DFT-r2SCAN predicts that Ag<sub>2</sub>Ba<sub>6</sub>IrPd [R3] has a minimum barium–iridium bond distance d<sub>min</sub> of 3.04 Å, a minimum barium–palladium bond distance d<sub>min</sub> of 3.21 Å and a minimum barium–silver bond distance d<sub>min</sub> of 3.37 Å.
DFT-r2SCAN gives cerium disulfide (CeS<sub>2</sub>) [Pnma] a S–S nearest-neighbor distance of 2.10 Å and a minimum cerium–sulfur bond distance d<sub>min</sub> of 2.89 Å.
r2SCAN+rVV10 predicts that Tl3Tb2HoS6 [C2/m] has a minimum holmium–sulfur bond distance d<sub>min</sub> of 2.73 Å, a minimum terbium–sulfur bond distance d<sub>min</sub> of 2.75 Å and a minimum thallium–sulfur bond distance d<sub>min</sub> of 3.20 Å.
r2SCAN+rVV10 predicts that C<sub>6</sub>HF<sub>3</sub>N<sub>4</sub> [P2<sub>1</sub>2<sub>1</sub>2<sub>1</sub>] has a minimum hydrogen–nitrogen bond distance d<sub>min</sub> of 1.03 Å, a minimum carbon–nitrogen bond distance d<sub>min</sub> of 1.15 Å and a minimum carbon–fluorine bond distance d<sub>min</sub> of 1.33 Å.
DFT-r2SCAN predicts that CePt<sub>6</sub>Th [P4/mmm] has a minimum cerium–platinum bond distance d<sub>min</sub> of 2.95 Å, a Pt–Pt nearest-neighbor distance of 2.95 Å and a minimum thorium–platinum bond distance d<sub>min</sub> of 2.96 Å.
DFT-r2SCAN gives AlMnRu<sub>2</sub> [P4/mmm] a minimum ruthenium–manganese bond distance d<sub>min</sub> of 2.57 Å and a minimum ruthenium–aluminum bond distance d<sub>min</sub> of 2.59 Å.
DFT-r2SCAN gives K3Mg(CO3)(PO4) [Pmmn] a minimum carbon–oxygen bond distance d<sub>min</sub> of 1.28 Å, a minimum phosphorus–oxygen bond distance d<sub>min</sub> of 1.54 Å, a minimum magnesium–oxygen bond distance d<sub>min</sub> of 1.99 Å and a minimum potassium–oxygen bond distance d<sub>min</sub> of 2.70 Å.
DFT-r2SCAN predicts that SrMgF4 [P21/c] has a minimum magnesium–fluorine bond distance d<sub>min</sub> of 1.95 Å and a minimum strontium–fluorine bond distance d<sub>min</sub> of 2.39 Å.
DFT-r2SCAN gives Al<sub>3</sub>Ba<sub>2</sub>Cu<sub>2</sub> [C2/m] a minimum copper–aluminum bond distance d<sub>min</sub> of 2.52 Å and a minimum barium–copper bond distance d<sub>min</sub> of 3.28 Å.
DFT-r2SCAN gives MnZn<sub>3</sub>Zr<sub>2</sub> [R-3m] a Zn–Zn nearest-neighbor distance of 2.60 Å, a minimum manganese–zinc bond distance d<sub>min</sub> of 2.61 Å and a minimum zirconium–zinc bond distance d<sub>min</sub> of 3.04 Å.
r2SCAN+rVV10 predicts that Pu<sub>2</sub>S<sub>6</sub>ScTl<sub>3</sub> [C2/m] has a minimum scandium–sulfur bond distance d<sub>min</sub> of 2.62 Å, a minimum plutonium–sulfur bond distance d<sub>min</sub> of 2.78 Å and a minimum thallium–sulfur bond distance d<sub>min</sub> of 3.17 Å.
DFT-r2SCAN predicts that Y4Cu3Ag [Pmmm] has a minimum yttrium–copper bond distance d<sub>min</sub> of 2.96 Å and a minimum yttrium–silver bond distance d<sub>min</sub> of 3.04 Å.
DFT-r2SCAN predicts that Ce<sub>5</sub>N<sub>8</sub>Sm<sub>3</sub> [R-3m] has a minimum cerium–nitrogen bond distance d<sub>min</sub> of 2.51 Å and a minimum samarium–nitrogen bond distance d<sub>min</sub> of 2.55 Å.
DFT-r2SCAN gives BiIn<sub>6</sub>Mg<sub>2</sub> [C2/m] a minimum magnesium–indium bond distance d<sub>min</sub> of 3.17 Å, an In–In nearest-neighbor distance of 3.20 Å and a minimum magnesium–bismuth bond distance d<sub>min</sub> of 3.25 Å.
DFT-r2SCAN gives Li<sub>3</sub>Se<sub>6</sub>UY<sub>2</sub> [C2/m] a minimum lithium–selenium bond distance d<sub>min</sub> of 2.79 Å, a minimum yttrium–selenium bond distance d<sub>min</sub> of 2.87 Å and a minimum uranium–selenium bond distance d<sub>min</sub> of 2.93 Å.
r2SCAN+rVV10 gives Ag<sub>2</sub>Cs<sub>2</sub>Te<sub>4</sub>U [C2/m] a minimum silver–tellurium bond distance d<sub>min</sub> of 2.81 Å, a minimum uranium–tellurium bond distance d<sub>min</sub> of 3.06 Å and a minimum cesium–tellurium bond distance d<sub>min</sub> of 3.77 Å.
r2SCAN+rVV10 predicts that BiLa<sub>3</sub>Ru [Pnma] has a minimum lanthanum–ruthenium bond distance d<sub>min</sub> of 2.46 Å and a minimum lanthanum–bismuth bond distance d<sub>min</sub> of 3.41 Å.
DFT-r2SCAN predicts that MoRh<sub>6</sub>Ti [P4/mmm] has a Rh–Rh nearest-neighbor distance of 2.68 Å, a minimum molybdenum–rhodium bond distance d<sub>min</sub> of 2.69 Å and a minimum titanium–rhodium bond distance d<sub>min</sub> of 2.70 Å.
DFT-r2SCAN gives In<sub>2</sub>PdTi<sub>3</sub> [P4/mmm] a minimum titanium–palladium bond distance d<sub>min</sub> of 2.77 Å, an In–In nearest-neighbor distance of 2.95 Å and a Ti–Ti nearest-neighbor distance of 2.95 Å.
DFT-r2SCAN gives La<sub>2</sub>Ni<sub>3</sub>P<sub>4</sub>Pd [P-4m2] a minimum nickel–phosphorus bond distance d<sub>min</sub> of 2.30 Å, a minimum palladium–phosphorus bond distance d<sub>min</sub> of 2.44 Å and a minimum lanthanum–phosphorus bond distance d<sub>min</sub> of 3.07 Å.
DFT-r2SCAN predicts that Ag<sub>2</sub>MgPd<sub>5</sub> [I4/mmm] has a minimum magnesium–palladium bond distance d<sub>min</sub> of 2.77 Å, a Pd–Pd nearest-neighbor distance of 2.77 Å and an Ag–Ag nearest-neighbor distance of 2.79 Å.
r2SCAN+rVV10 gives calcium selenide (CaSe) [R3m] a minimum calcium–selenium bond distance d<sub>min</sub> of 2.93 Å.
DFT-r2SCAN predicts that FePd<sub>5</sub>V<sub>2</sub> [Pbam] has a minimum iron–palladium bond distance d<sub>min</sub> of 2.67 Å, a minimum vanadium–palladium bond distance d<sub>min</sub> of 2.67 Å and a Pd–Pd nearest-neighbor distance of 2.72 Å.
DFT-r2SCAN gives primitive-mixed CuAu CZTS a minimum copper–sulfur bond distance d<sub>min</sub> of 2.30 Å, a minimum zinc–sulfur bond distance d<sub>min</sub> of 2.35 Å and a minimum tin–sulfur bond distance d<sub>min</sub> of 2.44 Å.